DFT results

| crystal | system | functional | remark | core-level Cu 2p binding-energy shift (relative to Cu on Ga's site at charge -2) [eV] | initial-state part of the Cu 2p shift (relative to Cu on Ga's site at charge -2) [eV] | final-state (screening) part of the Cu 2p shift (relative to Cu on Ga's site at charge -2) [eV] |
|---|---|---|---|---|---|---|
| zinc-blende AsGa | gallium-on-arsenic antisite defect complexed with copper substituting for gallium (GaAs–CuGa), charge -2, atom: Cu with 3 As at 2.33 Å and 1 Ga at 2.66 Å, part of the defect | r2SCAN ΔSCF | such values missed their lab check, which had only other elements; one k-point can split like atoms by about 0.3 eV | 0.61 | 0.59 | 0.02 |